Computed values

- PtIr3Ge2 (space group P-6m2, #187): RPA@r²SCAN ΔE_f -0.05 eV/atom
- TaSi5CGe5 (space group P3m1, #156): PET-OMAD-S (machine-learned potential) ΔE_f 0.35 eV/atom
- UPdIn (space group P-62m, #189): BEEF-vdW (remark: doubtful: it includes the strain energy of another functional's geometry) ΔE_f -0.24 eV/atom
- AgIn2Sb (space group P4/mmm, #123): BEEF-vdW ΔE_f 0.11 eV/atom
- Cd3Mg3S2Te4 (space group P3m1, #156): PET-OMat-S (machine-learned potential) ΔE_f -0.74 eV/atom
- In2TeS4 (space group C2/m, #12): rev-vdW-DF2 ΔE_f -0.43 eV/atom
- Pt4Cu3Ag2 (space group Imm2): vdW-DF (remark: doubtful: it includes the strain energy of another functional's geometry) ΔE_f 0.07 eV/atom
- CoPtSe4 (space group P1): r²SCAN+rVV10 ΔE_f -0.38 eV/atom
- Cd2Ga3AlIn2 (space group C2/m): GGA-PBEsol ΔE_f 0.07 eV/atom
- Ni9In2GaN3 (space group P-3m1): WC (remark: doubtful: it includes the strain energy of another functional's geometry) ΔE_f -0.17 eV/atom
- KNa4I5 (space group Immm): GGA-PBEsol ΔE_f -1.45 eV/atom
- CrFe3Te4 (space group P-43m, #215): OFR2 (remark: doubtful) ΔE_f 0.08 eV/atom